Compound, Symmetry, Case, Theory, Remark, Result
rutile SnO2, -, "Rh dopant on a Sn site (Rh_Sn), charge 0, spin 1/2, about D2h symmetry", DFT-HSE06, -, N↑ − N↓ summed over all O atoms 0.29 electrons; N↑ − N↓ summed over all Rh atoms 0.72 electrons; N↑ − N↓ summed over all Sn atoms -0.01 electrons
monoclinic ZrO2, "P2_1/c, #14", "vacancy–Si complex (Va_O–Si_Zr), charge state -1, total spin 1/2, O site with CN = 3 (avg. O–Zr 2.09 Å), point group ≈ C1", DD-PBE0 on HSE06 geometries, -, N↑ − N↓ summed over all O atoms 0.25 electrons; N↑ − N↓ summed over all Si atoms 0.48 electrons; N↑ − N↓ summed over all Zr atoms 0.27 electrons
α-quartz SiO2, "P3_221, #154", "vacancy–S complex (Va_Si–S_O), defect charge -1, electron spin 1/2, point symmetry ~C1", PBEsol on HSE06 geometries, this charge is never the stable one, N↑ − N↓ summed over all O atoms 0.43 electrons; N↑ − N↓ summed over all S atoms 0.54 electrons; N↑ − N↓ summed over all Si atoms 0.04 electrons
tetragonal SrTiO3, I4/mcm, "Pt on Ti's site, charge -1, spin 1/2, about C1 symmetry", r2SCAN on HSE06 geometries, some of the distortion may be the host's own, N↑ − N↓ summed over all O atoms 0.27 electrons; N↑ − N↓ summed over all Pt atoms 0.56 electrons; N↑ − N↓ summed over all Sr atoms -0.01 electrons; N↑ − N↓ summed over all Ti atoms 0.17 electrons